Simulation summary

Within PBE0-D3(BJ), the gas-phase reaction SnMe3Et → SnMe2Et + Me is found to have a Sn-L bond length in the reactant (L = leaving ligand, bound through C) of 2.151 Å, a total Mayer-Wiberg bond order to the leaving ligand of 0.88, a k$_{rel}$ (relaxed force constant) of the bond undergoing dissociation of 210 N/m, a Bader fragment charge of the leaving ligand before dissociation of -0.40 e and an electronic dissociation energy to unrelaxed fragments of 332 kJ/mol. Within PBEsol, Sc-doped wurtzite GaN with Sc on 50% of cation sites, confined to alternate (0001) planes (unstrained Ga$_{24}$Sc$_{24}$N$_{48}$ supercell) (remark: not checked against measurements) is found to have a squared thickness-mode coupling factor k_t² of 10.0 %. Within harmonic transition-state theory on rev-vdW-DF2, CHOH* → CH* + OH* on Si-terminated NbSi$_2$(10$\bar{1}$2) (remark: this method missed its lab check on barriers) is found to have a log10 of the backward rate constant in site⁻¹ s⁻¹ at 300 °C and unit coverages of -8.6. Within ωB97M-V//ωB97X-D3(BJ), the gas-phase oxidative addition Ir(acac) + H2 → IrH2(acac) (acac: acetylacetonate) (remark: this method missed its lab check on transition metals' reaction enthalpies) is found to have a H(products) − H(reactants) at 298 K of -193.3 kJ/mol, a reaction free energy ΔG at 100 °C and 1 bar of -153.2 kJ/mol, a reaction free energy ΔG at 200 °C and 1 bar of -142.1 kJ/mol, a reaction free energy ΔG at 300 °C and 1 bar of -130.9 kJ/mol and a reaction free energy ΔG at 400 °C and 1 bar of -119.7 kJ/mol. The initial uptake of MoCl5 after the inhibitor butyl(dimethylamino)dimethylsilane (100 Pa; a layer with a one-molecule gap in each cell wherever it stays) on bare TiN(100) versus amorphous SiO2 with 4.1 OH per nm² (precursor at 10 Pa) was studied in transition-state theory on rev-vdW-DF2//r2SCAN+rVV10 (no better than guessing on published processes) (remark: this method missed its lab check on sticking probabilities; first steps on ideal surfaces, not a film's selectivity; one patch of a glass that a learned potential made; the slab has a lower form; this approach missed its lab check on selectivity; uptake on SiO2 is rough; uptake on TiN(100) may be too high), where its log₁₀ of the uptake-rate ratio of TiN(100) to SiO$_2$ at 250 °C equals 5.9 and its log₁₀ of the uptake-rate ratio of TiN(100) to SiO$_2$ at 400 °C equals 5.7. CH3NH adsorbed on Mo(111) was studied in rev-vdW-DF2 (remark: this method missed its lab check), where its formation energy referenced to gas-phase CH$_4$, NH$_3$ and H$_2$ equals -0.33 eV. Within rev-vdW-DF2, CH2CCHCCH adsorbed on Ni/Si-terminated NiSi(111) is found to have a minimum adsorbate–surface C–Si distance of 1.88 Å, a minimum adsorbate–surface C–Ni distance of 2.08 Å, a maximum C-H bond length within the adsorbate of 1.10 Å and a maximum C-C bond length within the adsorbate of 1.49 Å. Within r2SCAN-D4//PBE0-D3(BJ), the gas-phase reaction [Nb(OH)5]2 → 2 Nb(OH)5 (remark: not checked against measurements) is found to have an enthalpy of dissociation at 298 K of 136.0 kJ/mol. Within rev-vdW-DF2//r2SCAN+rVV10, the reaction SnH4(g) → SnH3* + H* (dissociative adsorption) at the two atoms of one dimer (bare Ge and bare Ge) on clean Si(001)-2×1 (2.36 nm² cell) (remark: not checked against measurements) is found to have an adsorption energy of the reactant before it reacts (negative values mean binding) of -0.50 eV and an E(product) − E(separated reactants) of -1.70 eV. Within RPBE//rev-vdW-DF2, SiBr2 adsorbed on Si-terminated C54-TiSi2(111) (remark: the same calculation in rev-vdW-DF2 missed its lab check; some starts fell apart, so it may be short-lived) is found to have an adsorbate binding energy (negative = attractive) of -1.27 eV and a formation energy referenced to gas-phase HBr, SiH$_4$ and H$_2$ of -1.40 eV. Within PBEsol (partly with r2SCAN force constants) + T-matrix and Boltzmann transport, Fe on the Al site in wurtzite aluminium nitride (space group No. 186) (charge q = 0, 2S = 5, direction-averaged) (remark: the same calculation in r2SCAN missed its lab check; leaves out scattering by the defect's spin or reorientation) is found to have a threshold defect concentration (10% decrease in lattice thermal conductivity κ$_{lat}$, 300 K) of 9e+18 per cm³ and a threshold defect concentration (50% decrease in lattice thermal conductivity κ$_{lat}$, 300 K) of 1.5e+20 per cm³. An O atom (bonded to 2 In and 2 Ga; 3.49 Å from the defect) at interstitial H (charge +1; as a hydroxyl; nearest metals Zn at 2.3 Å, Zn at 2.3 Å, In at 2.6 Å, Ga at 2.8 Å and In at 3.0 Å) in amorphous In-Ga-Zn-O (In:Ga:Zn = 2:1:1) was studied in HSE06 on r2SCAN geometries (remark: such values missed their lab check; a learned potential made the glass), where its ¹⁷O quadrupolar coupling constant C_Q equals -3.02 MHz.